We ran r2SCAN on SnZn2Au4Cu (R-3m) and found that its interband part of Im ε(ω) at a photon energy of 3 eV is 6.5 and its interband part of Im ε(ω) at a photon energy of 5 eV is 4.8. We ran r2SCAN on UPb2O5 (C2/c) and found that its hole eff. mass (7° from bc-plane normal) is 1.4 m0, its hole band mass in a direction inclined at 7° to [001] is 3.1 m0 and its hole mass along the b-axis is 3.1 m0. When Ca5Pd6Si6 (Im-3m) is calculated with r2SCAN, the Si–Si nearest-neighbor distance is 2.48 Å, the d_NN(Pd–Si) is 2.50 Å, the d_NN(Ca–Pd) is 3.07 Å and the d_NN(Ca–Si) is 3.10 Å. When AlIrY (Pbcm) is calculated with r2SCAN, the interband part of Im ε(ω) at a photon energy of 3 eV is 13 and the interband part of Im ε(ω) at a photon energy of 5 eV is 8.5.